{"formula": "TaScC", "sg": "#59", "xc": "r2SCAN with the coupling to phonons", "Sommerfeld coefficient γ in r2SCAN [mJ/(mol K²)]": 2.70}
{"formula": "IrMgSb", "sg": "#216", "case": "(110) slab", "xc": "DFT-r2SCAN", "surface energy [J/m²]": 1.04}
{"formula": "Al4Ta2Ca", "sg": "#139", "case": "(100) slab", "xc": "DFT-r2SCAN", "surface energy [J/m²]": 1.80}
{"formula": "GaHg2CuS4", "sg": "#8", "xc": "DFT-HSE06", "calculated band gap [eV]": 0.69}